A two-dimensional structure of ReSSe was studied in PBEsol, where its average DOS within approximately ±0.2 eV of the Fermi level equals 0.538 states/eV per atom and its in-plane ⟨Y2D⟩ equals 128.4 N/m.
Within PBEsol, TiVO4 (P21/c) is found to have a net spin moment of 0.17 μ_B/atom.
ordered W0.5Mo0.5Te2 (P-6m2) was studied in optB88-vdW, where its heat of formation equals -0.07 eV per atom.
Within HSEsol, tetragonal lanthanum oxide fluoride is found to have a calculated minimum direct energy gap of 6.423 eV.
BaSnTi2O6 (Pmm2) was studied in MACE-MPA-0 (machine-learned potential) (remark: doubtful: it relaxed to a cell whose proportions differ from the given one's by over 8%), where its heat of formation equals -2.86 eV per atom.
Within MACE-MPA-0 (machine-learned potential), a two-dimensional structure of ZrS2 (zirconium disulphide) (remark: without LO-TO splitting) is found to have a maximum zone-center phonon frequency (no LO-TO splitting) of 312 cm^-1.
CoV2RuO6 (R3) ((0001)-plane biaxial strain: +2%, cell clamped out of plane) was studied in rSCAN (remark: doubtful), where its average DOS within approximately ±0.2 eV of the Fermi level equals 0.500 states/eV per atom, its spin polarization P close to the Fermi level equals 100 % and its largest single-site spin moment (m_max) equals 2.560 μ_B.
CoPtAl2 (P4/mmm) was studied in PET-OMat-S (machine-learned potential), where its G_VRH equals 44.90 GPa, its Hill-averaged Young's modulus equals 124.1 GPa, its elastic constant C11 equals 184.6 GPa, its elastic constant C12 equals 169.3 GPa, its elastic constant C13 equals 163.4 GPa and its elastic constant C33 equals 212.2 GPa.